Computed values

an O vacancy in amorphous InGaZnO4 (cooled at 270 K/ps), 168-atom sample no. 2 / DD-PBE0 + transition-state theory with r2SCAN prefactors (remark: a learned potential made the glass; not checked against measurements; corrected for the glass's own relaxation) / activation energy of the defect diffusion coefficient, charge +2, 100–400 °C: 1.75 eV / lg(D0 / cm² s⁻¹), charge state +2, Arrhenius fit over 100–400 °C: 1.7